RaGd₂F₈ [C2/m]
functional: DFT (r2SCAN)
calculated VBM–CBM gap: 6.18 eV

Rh₄PdPt₄ [I4/mmm]
functional: DFT (r2SCAN)
net magnetization: 0.62 μB/atom

LaBe₃As₃ [Pnma]
functional: DFT (r2SCAN)
occupied As 4p band center relative to the Fermi level: -3.06 eV

Ti₃NbAl₂N₂ [P3m1]
functional: DFT (r2SCAN)
formation energy from the elements: -1.18 eV per atom

Hf₂Cu₂Al₃ [Cmcm]
functional: DFT (r2SCAN)
mean net atomic charge of Hf from Bader analysis: 1.01 e
mean net atomic charge of Cu from Bader analysis: -1.15 e
mean net atomic charge of Al from Bader analysis: 0.10 e

Ag₆TiF₁₂ [R3̄]
functional: hybrid DFT (HSE06)
calculated VBM–CBM gap: 0.00 eV

Pb₂US₄Br [C2/m]
functional: r2SCAN+rVV10
hull distance: 15 meV atom⁻¹
cohesive energy: 4.38 eV per atom
volumetric mass density: 6.79 g/cm³
formation energy E_f calculated with spin–orbit coupling (SOC): -1.073 eV per atom

Ag₃NSeO₃ [R3c]
functional: hybrid DFT (HSE06)
calculated VBM–CBM gap: 1.86 eV